First-principles data

## tetragonal BaZn$_2$Sb$_2$(100) slab (P4/nmm, #129), 5.0 Å film
r2SCAN+SOC results
theoretical band gap E$_g$: 0.00 eV

## orthorhombic YbF$_3$ (Pnma, #62), $\mathrm{Br_{F}}$ (2-fold site), 1 in 24
HSEsol results
remark: doubtful: the result may owe much to the strain of another method's geometry; 4f levels left out
theoretical largest energy gap near the Fermi level: 6.065 eV
theoretical energy gap between occupied and unoccupied states: 6.065 eV

## monoclinic PdAu$_6$In$_2$ (C2/m, #12)
TM results
electronic density of states near the Fermi level (within about 0.2 eV): 0.293 states/eV per atom

## tetragonal Sc$_5$CoNi$_4$ (P4/mmm, #123)
MACE-MPA-0 (machine-learned potential) results
remark: without LO-TO splitting
highest optical phonon frequency at Γ: 250 cm^-1

## rhombohedral Co$_3$Ga$_3$Ge (R$\bar{3}$m, #166), neutral $\mathrm{Ga_{Co}}$, 28-atom cell, from the pure elements
r2SCAN results
ΔE$_f$: 2.23 eV

## rhombohedral In$_3$Se$_4$ (R$\bar{3}$m, #166), 2D sheet, 1 layer
r2SCAN+D3(BJ)-ATM+SOC results
remark: doubtful: it includes the strain energy of another functional's geometry
formation energy from the elements: -0.63 eV per atom

## tetragonal V$_7$Ru(100) slab (I4/mmm, #139), 6.3 Å film
vdW-DF2 results
remark: doubtful: it includes the strain energy of another functional's geometry
surface energy per unit area: 2.23 J/m2

## orthorhombic CaNb$_3$O$_6$ (Immm, #71), vanadium atom occupying a niobium lattice site (6-fold site), 1 in 12
PBEsol results
spin polarization P close to the Fermi level: 17.16 %
total spin moment m$_s$ of the cell: 2.246 μB
largest on-site spin moment: 1.536 μB

## orthorhombic Nb$_4$Mo$_3$Rh (Pmmm, #47), $\mathrm{Sc_{Nb}}$ (next to 4 Mo and 4 Rh), 1 in 16
rev-vdW-DF2 results
remark: doubtful: it includes the strain energy of another functional's geometry
substitution energy: -0.51 eV

## La2Ir4ZnGe3 (P-4m2), neutral Ge-on-Ir antisite (site 1 of 3), 30-atom cell
PBEsol results
electronic density of states near the Fermi level (within about 0.4 eV): 0.572 states/eV per atom

## tetragonal Ag$_2$Al(110) slab (P4/nmm, #129), 8.1 Å film
HSE06 results
remark: doubtful
electronic density of states near the Fermi level (within about 0.2 eV): 0.276 states/eV per atom

## tetragonal LaZnAs$_2$(100) slab (P4/nmm, #129), 6.1 Å film
PBEsol results
electronic density of states near the Fermi level (within about 0.2 eV): 0.430 states/eV per atom

## tetragonal SrPt$_2$GaAl (I$\bar{4}$m2, #119)
MACE-MPA-0 (machine-learned potential) results
lowest zone-center optical phonon frequency (negative if imaginary): 81.42 cm^-1

## IrNiO4, (001) film, about 10 Å thick (on the ordered crystal's own axes), with N for the outermost O
LDA results
magnetic moment per atom: 0.00 μB per atom

## triclinic Cd$_3$Zn$_3$S$_4$Se$_2$ (P1, #1), neutral $\mathrm{Se_{S}}$ (site 1 of 2), 36-atom cell, from the pure elements
r2SCAN results
ΔE$_f$: 0.24 eV

## monoclinic TiCl$_3$ (C2/c, #15), 2D sheet, 2 layers
r2SCAN+D3(BJ) results
largest on-site spin moment: 0.861 μB

## Y$_3$C$_2$, film, in (11$\bar{2}$0) orientation,, about 7 Å thick, with Lu for the outermost Y
r2SCAN results
WF: 2.71 eV

## orthorhombic InGa$_2$N$_2$As(010) slab (Imm2, #44), 7.3 Å film
r2SCAN results
surface energy per unit area: 0.86 J/m2

## cubic Al$_4$TeS$_3$ (Pm$\bar{3}$m, #221)
PBEsol results
cell volume per atom: 19.1 Å^3/atom

## monoclinic MnAu$_6$CdAg (Cm, #8)
PBEsol results
ρ$_{calc}$: 15.95 g/cc
mean nearest-neighbour distance: 2.837 Å
a-axis lattice constant: 9.161 Å
cell parameter along the b axis: 4.021 Å
length of lattice vector c: 8.714 Å
∠(a, c) of the conventional cell: 109.0 °

## tetragonal LaNi$_4$In$_6$ (I$\bar{4}$2m, #121)
PET-OMat-S (machine-learned potential) results
lowest zone-center optical phonon frequency (negative if imaginary): 48.70 cm^-1

## tetragonal Hf$_2$Zr$_3$C$_2$N$_3$(001) slab (I4/mmm, #139), 11.4 Å film
r2SCAN results
surface energy per unit area: 1.38 J/m2

## tetragonal Rb$_2$PdH$_2$(001) slab (I4/mmm, #139), 12.7 Å film
TASK results
ionization potential: 1.21 eV

## monoclinic PtPdTe$_2$Se$_2$ (P2$_1$/c, #14)
r2SCAN results
formation energy from the elements: -0.24 eV per atom